Crystal  Space group  Theory  Result
ordered Cd$_{0.8}$Hg$_{0.2}$Se$_{0.4}$Te$_{0.6}$  R3m  PET-MAD-S 1.6+D3(BJ) (machine-learned potential)  shear modulus (Hill average) 13.15 GPa; Young's modulus (Hill average) 35.83 GPa; elastic constant C11 64.98 GPa; elastic constant C12 33.60 GPa; elastic constant C13 30.93 GPa; elastic constant C33 68.54 GPa
NaCdPO$_4$  I$\bar{4}$  MACE-MPA-0 (machine-learned potential)  shear modulus (Hill average) 16.33 GPa; Young's modulus (Hill average) 43.96 GPa; elastic constant C11 78.07 GPa; elastic constant C12 33.98 GPa; elastic constant C13 39.15 GPa; elastic constant C33 53.88 GPa
geikielite (MgTiO$_3$)  R$\bar{3}$  DFT (PBEsol)  shear modulus (Hill average) 89.96 GPa; Young's modulus (Hill average) 230.4 GPa; elastic constant C11 331.5 GPa; elastic constant C12 144.8 GPa; elastic constant C13 93.56 GPa
ordered CuIn$_{0.5}$Al$_{0.5}$SSe  P1  MACE-MPA-0 (machine-learned potential)  shear modulus (Hill average) 24.24 GPa; Young's modulus (Hill average) 64.31 GPa; Poisson's ratio (Hill average) 0.327; longitudinal speed of sound in a polycrystal 4.510 km/s; transverse speed of sound in a polycrystal 2.289 km/s; elastic Debye temperature 272.5 K